DFT results

Mg₂TiO₄ (space group Imma, No. 74), under 4 GPa | HSE06 | a-axis lattice constant 5.827 angstrom | unit cell dimension b 11.95 angstrom | c-axis length 8.365 angstrom | crystallographic density Dx 3.660 g cm⁻³ | mean nearest-neighbour (NN) spacing 1.887 angstrom | shortest bond length from Mg to its first coordination sphere 2.019 angstrom [measured: Mg2TiO4 (Fd-3m) at ambient pressure: density = 3.53 g/cm³ (298 K)]